Simulation summary

Task: estimate the DFT (PBEsol) result for a (100) slab of Pt4Pd3 in Immm, No. 71 (6.9 Å film).
Answer: density of states within about 0.2 eV of the Fermi level 1.890 states/eV per atom

Q: What does BEEF-vdW give for a (100) slab of ScPd2Cu in I4/mmm, No. 139 (10.1 Å film)?
A: The density of states within about 0.2 eV of the Fermi level is 0.464 states/eV per atom.

Task: estimate the HSE12s result for a (100)-oriented slab of MgRh2Zn2 (about 14 Å thick (on the ordered crystal's own axes), with Cd for the outermost Zn).
Answer: density of states within about 0.2 eV of the Fermi level 0.288 states/eV per atom

Q: What does vdW-DF-cx give for a (10-10) slab of Sc3RuAl3Sn2 in P-62m, No. 189 (18.0 Å film)?
A: The density of states within about 0.2 eV of the Fermi level is 0.436 states/eV per atom.

Q: What does r2SCAN meta-GGA give for a (110) slab of TiVZn4 in P4/mmm, No. 123 (7.7 Å film) (remark: doubtful)?
A: The density of states within about 0.2 eV of the Fermi level is 0.462 states/eV per atom, the spin polarisation near the Fermi level is 1.48 % and the largest spin moment on one atom is 2.286 μB.

Q: What does HSE06 hybrid DFT give for a (001) slab of Ta8Au in I4/mmm, No. 139 (5.1 Å film)?
A: The density of states within about 0.2 eV of the Fermi level is 0.853 states/eV per atom.

Task: estimate the DFT-LDA result for a (110) slab of Ba3Au4Cu2 in C2/m, No. 12 (8.5 Å film).
Answer: density of states within about 0.2 eV of the Fermi level 0.361 states/eV per atom

Q: What does BEEF-vdW give for a (110) slab of Ir2CoZn in P4mm, No. 99 (3.8 Å film)?
A: The density of states within about 0.2 eV of the Fermi level is 1.296 states/eV per atom, the spin polarisation near the Fermi level is -12.96 % and the largest spin moment on one atom is 1.666 μB.

Q: What does DFT (PBEsol) give for a (100) slab of TiPt3 in I4/mmm, No. 139 (7.8 Å film)?
A: The density of states within about 0.2 eV of the Fermi level is 0.866 states/eV per atom.

Task: estimate the HISS result for a (101) slab of La5YAg4 in P4/mmm, No. 123 (11.0 Å film).
Answer: density of states within about 0.2 eV of the Fermi level 0.773 states/eV per atom

Task: estimate the DFT (PBEsol) result for the (100) surface of La3As2S in Immm (8.5 Å film).
Answer: density of states within about 0.2 eV of the Fermi level 0.503 states/eV per atom

Q: What does r2SCAN meta-GGA give for a (010) slab of La5IrGa2 in Pbam, No. 55 (6.0 Å film)?
A: The density of states within about 0.2 eV of the Fermi level is 0.959 states/eV per atom.

Task: estimate the optB88-vdW result for the (110) surface of TiSnS2Se2 in Imm2 (5.1 Å film).
Answer: density of states within about 0.2 eV of the Fermi level 0.269 states/eV per atom

Q: What does DFT-LDA give for a (110) slab of Mn2FeAs in F-43m, No. 216 (10.0 Å film) (remark: doubtful)?
A: The density of states within about 0.2 eV of the Fermi level is 0.862 states/eV per atom, the spin polarisation near the Fermi level is 51.62 % and the largest spin moment on one atom is 2.856 μB.

Q: What does optPBE-vdW give for a (100) slab of plutonium oxybromide (PuOBr) in P4/nmm, No. 129 (8.1 Å film) (remark: doubtful)?
A: The density of states within about 0.2 eV of the Fermi level is 1.696 states/eV per atom and the spin polarisation near the Fermi level is 100 %.

Task: estimate the r2SCAN meta-GGA result for a (110) slab of MgTiCuIn in P4mm, No. 99 (10.7 Å film).
Answer: density of states within about 0.2 eV of the Fermi level 0.917 states/eV per atom

Q: What does r²SCAN+SOC give for a (101) slab of Sr2Pd in I4/mcm, No. 140 (7.6 Å film) (remark: doubtful: the cell's symmetry or starting geometry may have kept it from a lower structure)?
A: The density of states within about 0.2 eV of the Fermi level is 0.675 states/eV per atom.

Task: estimate the DFT (PBEsol) result for Pd2PtGe2 in Cmc21.
Answer: density of states within about 0.2 eV of the Fermi level 0.354 states/eV per atom

Task: estimate the DFT (PBEsol) result for a (110) slab of YHf4Ru5 in P4/mmm, No. 123 (6.9 Å film).
Answer: density of states within about 0.2 eV of the Fermi level 0.910 states/eV per atom

Q: What does HSE06 hybrid DFT give for the (010) surface of V4Cr3 in Cm (4.3 Å film)?
A: The density of states within about 0.2 eV of the Fermi level is 0.658 states/eV per atom.

Q: What does MS-PBEl give for the (001) surface of TaPd3 in Pmmn (14.5 Å film)?
A: The density of states within about 0.2 eV of the Fermi level is 0.526 states/eV per atom.

Q: What does HSE06 hybrid DFT give for a (11-20) slab of Ni2CuAl4 in R3m, No. 160 (6.9 Å film)?
A: The density of states within about 0.2 eV of the Fermi level is 0.366 states/eV per atom.

Task: estimate the PBEsol+SOC result for a (100)-oriented slab of NbPt (about 9 Å thick, with Ta for the outermost Nb).
Answer: density of states within about 0.2 eV of the Fermi level 0.994 states/eV per atom

Task: estimate the vdW-DF3-opt1 result for a (100) slab of ZrCoBC in P4/nmm, No. 129 (8.4 Å film).
Answer: density of states within about 0.2 eV of the Fermi level 0.524 states/eV per atom